{"compound": "reaction Ti(N(CH3)2)2(NH)* → Ti(N(CH3)2)2* + NH* on N/Ti-terminated TiN(100)", "method": "RPBE//rev-vdW-DF2", "energy barrier for the surface reaction from the adsorbed initial state [eV]": 2.62}
{"compound": "the reaction cyclo[C(O)CCHCH2CCHCHCH2]* → cyclo[CCCH2CHCHCCH2CH]* + O* on Rh(211)", "method": "rev-vdW-DF2", "remark": "this method missed its lab check", "energy barrier for the surface reaction from the adsorbed initial state [eV]": 0.71}
{"compound": "C2H5(a) → CH3(a) + CH2(a) on the ruthenium (0001) surface", "method": "RPBE//rev-vdW-DF2", "energy barrier for the surface reaction from the adsorbed initial state [eV]": 1.09}
{"compound": "H-transfer step from adsorbed SiHCl3 to the Co(0001) surface, SiHCl3* → SiCl3* + H*", "method": "rev-vdW-DF2", "remark": "this method missed its lab check; the path may rise further; it probably has a faster way to split; only an estimate, as no saddle converged; further bonds break past the saddle", "energy barrier for the surface reaction from the adsorbed initial state [eV]": 0.36, "TS energy vs. gas-phase reactant [eV]": -0.05}
{"compound": "Rh(C2H5)F2* → Rh(C2H5)F* + F* on Al/Rh-terminated RhAl(110)", "method": "r2SCAN+rVV10//rev-vdW-DF2", "remark": "the same calculation in rev-vdW-DF2 missed its lab check", "energy barrier for the surface reaction from the adsorbed initial state [eV]": 0.56}
{"compound": "surface reaction MoO(NH2)(ads) → MoO(ads) + NH2(ads) on Mo/N-terminated β-Mo2N(001)", "method": "rev-vdW-DF2", "remark": "this method missed its lab check", "energy barrier for the surface reaction from the adsorbed initial state [eV]": 1.32}
{"compound": "CH3C* -> CH2C* + H* on IrSi(011) with Si termination, in the b < a < c setting", "method": "rev-vdW-DF2", "remark": "this method missed its lab check", "energy barrier for the surface reaction from the adsorbed initial state [eV]": 0.69}
{"compound": "surface reaction AlI* ⟶ Al* + I* on the Al/Ni-terminated NiAl(110) slab", "method": "rev-vdW-DF2", "remark": "this method missed its lab check", "energy barrier for the surface reaction from the adsorbed initial state [eV]": 0.65, "TS energy vs. gas-phase reactant [eV]": -1.77}
{"compound": "elementary step SiFI3* → SiI3* + F* over the silicon-terminated (021) facet of C49-phase TiSi2 (axis convention a < c < b)", "method": "rev-vdW-DF2", "remark": "this method missed its lab check; the path may rise further; only an estimate, as no saddle converged; the top lies below the separated reactants or products", "energy barrier for the surface reaction from the adsorbed initial state [eV]": -0.05, "TS energy vs. gas-phase reactant [eV]": -0.63}
{"compound": "Al(CH3)3Br* decomposition to Al(CH3)2Br* + CH3* on an Al-terminated γ-TiAl(110) slab", "method": "r2SCAN+rVV10//rev-vdW-DF2", "remark": "the same calculation in rev-vdW-DF2 missed its lab check; the slab's lower magnetic state isn't used", "energy barrier for the surface reaction from the adsorbed initial state [eV]": 0.69}
{"compound": "H-transfer step from adsorbed CH3C(CH2)(CH3)NH2 to the Cu(111) surface, CH3C(CH2)(CH3)NH2* → CH3C(CH)(CH3)NH2* + H*", "method": "rev-vdW-DF2", "remark": "this method missed its lab check", "energy barrier for the surface reaction from the adsorbed initial state [eV]": 1.15}
{"compound": "dissociation of adsorbed CH3C(CH2)CH3 into adsorbed CH3CCH3 and CH2 on the Si-terminated (112) surface of tetragonal WSi2", "method": "rev-vdW-DF2", "remark": "this method missed its lab check", "energy barrier for the surface reaction from the adsorbed initial state [eV]": 1.58, "TS energy vs. gas-phase reactant [eV]": 0.33}